DFT results

m-hafnia, fluorine–hydrogen complex (F_O–H_i), O site, CN = 3 (Hf), d_avg = 2.08 Å, M = 1 μB (q = -1), 0 μB (q = -2), metastable at q = -2
functional: DFT-r2SCAN
remark: one charge is never the lowest (negative U); one charge would lose its carrier to a band; the host also self-traps holes; such energies were too low in their lab check
vertical PL energy, valence band hole captured by the defect at q = -2: 4.23 eV